Q: What does r²SCAN give for an In atom (bonded to 5 O; 3.21 Å from the defect) at interstitial H (charge +1; as a hydroxyl; nearest metals Ga at 2.4 Å, In at 2.6 Å, In at 2.6 Å, In at 2.9 Å and In at 3.2 Å) in amorphous InGaO_x (In/Ga = 1/1) (remark: such values missed their lab check, which had only other elements; a learned potential made the glass)?
A: The quadrupole coupling C_Q of ¹¹⁵In is -174 MHz and the field-gradient asymmetry η is 0.76.

Q: What does BEEF-vdW on rescaled rev-vdW-DF2 geometries give for subsurface interstitial B in stepped Mo(321) (B areal density 1.8 nm⁻², energetically preferred site in the top 2.15 Å of the solid) (remark: the same calculation in rev-vdW-DF2 missed its lab check on pure metals)?
A: The absorption energy (B taken from gaseous BH3 minus 3/2 H2, negative if exothermic) is -0.11 eV and the energy relative to B on the surface is 0.96 eV.

Task: estimate the rev-vdW-DF2 result for a vacancy of W in free-standing monolayer WS2 (2H) under 2% biaxial compression (remark: such values missed their lab check).
Answer: transition level above valence band (+1/0) -0.19 eV, transition level below conduction band (+1/0) 2.07 eV, transition level relative to the vacuum level (+1/0) -6.04 eV, transition level above valence band (0/-1) 1.14 eV, transition level below conduction band (0/-1) 0.73 eV and transition level relative to the vacuum level (0/-1) -4.70 eV

Q: What does scalar-relativistic PBE0 give for a free pair of neutral silicon and arsenic atoms (lowest electronic state found, head-on collision, vs. center-of-mass energy) (remark: not checked against measurements)?
A: The distance of closest approach (at 1000 eV) is 0.4868 Å and the distance of closest approach (at 3000 eV) is 0.3215 Å.

Task: estimate the r2SCAN+rVV10 result for a single Rh adatom at a B step (with a triangular microfacet) of Ru(0001) (remark: this method missed its lab check on metal adatoms; the slab's magnetism may be an artefact).
Answer: adsorption energy at the step's foot, from the free atom (negative if bound) -5.578 eV

Q: What does r²SCAN give for an O atom (bonded to 3 Ga; 2.12 Å from the defect) at an O vacancy (charge +2; the missing O was bonded to 1 In and 2 Ga; nearest metals In at 1.9 Å, Ga at 2.0 Å, Ga at 2.1 Å, In at 3.3 Å and In at 3.4 Å) in amorphous In-Ga oxide (In:Ga = 1:2) (remark: such values missed their lab check; a learned potential made the glass; includes a lasting rearrangement of the glass; the sign means little, as η is near 1)?
A: The quadrupole coupling C_Q of ¹⁷O is 4.10 MHz and the field-gradient asymmetry η is 0.96.

Task: estimate the RPBE//rev-vdW-DF2 result for Al(acac) adsorbed on Al/Ni-terminated NiAl(110) (acac: acetylacetonate) (remark: the same calculation in rev-vdW-DF2 missed its lab check).
Answer: formation energy (against Al(s), CH4(g), H2O(g) and H2(g)) 4.30 eV

Q: What does r2SCAN + T-matrix and Boltzmann transport give for a beryllium-on-gallium substitution in monoclinic Ga2O3 (Ga(tet) site, defect charge -1, N_def = 1e20 cm⁻³, free-carrier scattering not included, axis lengths b < c < a) (remark: this method missed its lab check on dopants that give free carriers; the defect's scattering is probably a little low; the change in the bonds probably reaches beyond the atoms calculated)?
A: The lattice thermal conductivity at 300 K (along a) is 13.5 W/(m K), the lattice thermal conductivity at 300 K (along b) is 20.9 W/(m K) and the lattice thermal conductivity at 300 K (perpendicular to a and b) is 17.2 W/(m K).